{"formula": "an N dangling bond (backed by three Ga) with added F near the interface of SiO2 on the polar faces of GaN", "case": "1.1 Å into the GaN from interface 2, the N face, (000-1), of GaN against SiO2", "xc": "HISS", "remark": "one site in one model; the site was built around H, so may be tight; a lower structure may be missing; the passivant doesn't stay bonded at the defect; the defect moves or rebonds away from this site; not checked against measurements", "binding energy with respect to atomic F (positive = exothermic binding), q = -1 → -1 [eV]": 1.82, "fluorine binding energy referenced to the isolated atom in the n-type limit (Fermi energy at the CBM of GaN, positive if favorable) [eV]": 3.22}